Task: estimate the PBEsol on HSE06 geometries result for the Cu_{Zn}–Hᵢ pair in ZnO (charge +1, spin 1/2, about Cs symmetry, nucleus: Zn with 4 O at 1.97 to 2.02 Å, 3.56 Å from the atom with the most spin).
Answer: ⁶⁷Zn quadrupolar coupling constant C_Q 6.94 MHz and site spin magnetisation (Voronoi-cell integration) 0.010 electrons